orthorhombic OsGa$_{2}$ (001) surface (Fddd, orthorhombic), 10.9 Å film by DFT (r2SCAN) → work function 4.64 eV
cubic Y$_{4}$RhAl (F-43m, cubic), Ag$_{\mathrm{Rh}}$, 1 in 4 by SCAN+rVV10 → density of states N(E) averaged over approximately E$_{F}$ ± 0.4 eV 0.860 states/eV per atom
monoclinic InBiS (C2/m, monoclinic), sheet, 1 layer by HSE06+D3 → cleavage energy E$_{cl}$ 0.24 J m-2
tetragonal Ag$_{2}$HgBr$_{4}$ (I-4, tetragonal) by PBEsol0 → B$_{0}$ 12 GPa
T′-La$_{2}$CuO$_{4}$, H$_{\mathrm{O}}$ (6-fold site), 1 in 20 by r²SCAN+D3(BJ)-ATM → substitutional energy 2.40 eV
Sc2CoSiGe (C2/m), (001) surface, 8.3 Å film by DFT (LDA) → density of states N(E) averaged over approximately E$_{F}$ ± 0.2 eV 0.627 states/eV per atom
TiNbMoCo (Imm2), (100) surface, 11.1 Å film by DFT (LDA) → density of states N(E) averaged over approximately E$_{F}$ ± 0.2 eV 1.230 states/eV per atom
tetragonal La$_{2}$Cu$_{4}$Zn$_{3}$Ga (P-4m2, tetragonal) by hybrid DFT (HSE06) → density of states N(E) averaged over approximately E$_{F}$ ± 0.4 eV 0.540 states/eV per atom
Ni2PtF8, (001) film, about 8 Å thick (on the ordered crystal's own axes) by DFT (r2SCAN) (remark: not the ground state) → IP 7.38 eV
GeSe (R-3m), sheet, 1 layer by TPSS → directional harmonic mean hole mass ⟨1/m$_{h}$*⟩⁻¹ 1.779 m₀
CdZn3S3Te (Cm) by hybrid DFT (HSE06) (remark: doubtful) → directional harmonic mean hole mass ⟨1/m$_{h}$*⟩⁻¹ 0.452 m₀
monoclinic Li$_{2}$Ba$_{2}$ZrS$_{5}$ (C2/m, monoclinic) by DFT (r2SCAN) → a 13.66 Å, unit cell dimension b 4.027 Å, c 9.701 Å
trigonal CsRbCdHgSb$_{2}$ (P3m1, trigonal), Zn$_{\mathrm{Hg}}$, 1 in 4 by DFT (r2SCAN) → calculated HOMO-LUMO energy gap ΔE$_{HL}$ 0.000 eV
tetragonal MoCr$_{8}$ (101) surface (I4/mmm, tetragonal), 5.4 Å film by DFT (r2SCAN) → specific surface energy 3.75 J m-2
monoclinic MgPb$_{4}$Se$_{5}$ (100) surface (C2/m, monoclinic), 18.3 Å film by hybrid DFT (HSE06) → specific surface energy 0.32 J m-2
Mn2FeCoAl2 (P4mm) by DFT (r2SCAN) (remark: doubtful: the cell isn't fully relaxed) → average volume per atom 13.2 Å³ per atom
Zr2SeS (Imma) by SCAN (remark: doubtful: it includes the strain energy of another functional's geometry) → ΔE$_{f}$ -1.50 eV atom⁻¹
Mg5ZnN4 (Pmmn), C substituting for N (6-fold site), 1 in 16 by DFT (r2SCAN) → a 6.775 Å, unit cell dimension b 7.030 Å, c 5.152 Å, mean dopant-site bond length (CN = 6) 2.210 Å, relative change in mean atomic volume 1.059 %
triclinic ordered InP$_{0.75}$Sb$_{0.25}$ (P1, triclinic) by hybrid DFT (HSE06) → calculated width of the largest electronic gap close to E$_{F}$ 0.368 eV, calculated HOMO-LUMO energy gap ΔE$_{HL}$ 0.368 eV
trigonal Ho$_{2}$CN$_{2}$O$_{2}$ (P-3m1, trigonal) by DFT (r2SCAN) → calculated band gap 2.38 eV
RbMgAgTe2 (I-4m2), (100) surface, 13.4 Å film by SOGGA → electron affinity χ 2.83 eV
trigonal SrBi$_{2}$O$_{6}$ (P-31m, trigonal), Mg$_{\mathrm{Bi}}$, 1 in 6 by r²SCAN+rVV10 → calculated width of the largest electronic gap close to E$_{F}$ 1.090 eV, calculated HOMO-LUMO energy gap ΔE$_{HL}$ 1.090 eV [measured: undoped SrBi2O6 (PbSb2O6 type, P-31m): band gap = 1.93 eV]
BaRhZn2 (R3m), (11-20) surface, 6.5 Å film by DFT-PBEsol → mean distance to the closest neighbouring atom 2.601 Å, film thickness t from the outermost nuclear positions 5.129 Å, shortest interatomic distance 2.466 Å
tetragonal Cu$_{2}$InBi$_{2}$Se$_{2}$O$_{4}$ (I4/mmm, tetragonal), W$_{\mathrm{Bi}}$, 1 in 8 by hybrid DFT (HSE06) (remark: doubtful: it includes the strain energy of another functional's geometry) → substitutional energy -1.16 eV